amorphous multicomponent oxide with In, Ga and Zn cations in a mole ratio of 1:1:2, non-defective
functional: LAK on r2SCAN geometries
remark: such values missed their lab check; a learned potential made the glass
highest average absolute ⁶⁷Zn quadrupole coupling constant C_Q of 8 quenched models: 25.2 MHz
sample-to-sample 1σ of the mean ⁶⁷Zn quadrupolar coupling strength C_Q, 8 quenched samples: 1.4 MHz
mean size of the quadrupole coupling C_Q of ⁷¹Ga, mean over 8 quenched samples: 15.4 MHz
gallium-71 mean absolute C_Q (min of 8 quenched samples): 13.4 MHz
mean size of the quadrupole coupling C_Q of ⁷¹Ga, highest of 8 quenched samples: 17.0 MHz
1σ dispersion of the mean absolute C_Q(⁷¹Ga) over 8 quenched samples: 1.3 MHz